DFT results

Q: What does GGA-PBEsol give for ordered Hg0.25Mg0.75S (R3m, no. 160)?
A: The directionally averaged hole effective mass (harmonic mean) is 0.421 mₑ, the Hill shear modulus is 17.16 GPa, the isotropic Young's modulus in the Voigt–Reuss–Hill (VRH) scheme is 46.90 GPa, the elastic constant C11 is 88.16 GPa and the elastic constant C12 is 47.74 GPa.

Q: What does EAM (force field) give for Ti2W5 (C2/m, no. 12) (remark: without LO-TO splitting)?
A: The highest Γ-point phonon frequency is 325 cm^-1.

Task: estimate the GGA-PBEsol result for Cs2CuMnI5Cl (Fmm2, no. 42) (spiral magnetic structure, 120° turn angle).
Answer: largest on-site spin moment 3.552 Bohr magnetons and ΔE vs. the calculation with initially parallel spins 4.361 meV per Mn atom

Q: What does HSE give for ordered Au2HfSe2.5S0.5 (Pm, no. 6)?
A: The calculated energy band gap is 0.63 eV.

Task: estimate the LDA result for ordered Ta0.2Nb0.8N (R-3m, no. 166) (at 6 gigapascals).
Answer: calculated energy band gap 0.00 eV

Q: What does r²SCAN give for CoNiAl3 (Imm2) (-0.5% biaxial strain in the (100) plane)?
A: The V/N is 12.8 Å³ per atom.

Task: estimate the GGA-PBEsol result for Zr4Co3NiSi4 (I-42m, no. 121) (+1.5% (001) biaxial strain).
Answer: strain perpendicular to the (001) plane -1.150 %

Task: estimate the TM result for Ni2Cu2Al3 (I4mm) (+2.4% biaxial strain in the (001) plane).
Answer: D(E) averaged from about 0.2 eV below to about 0.2 eV above EF 0.342 states/eV per atom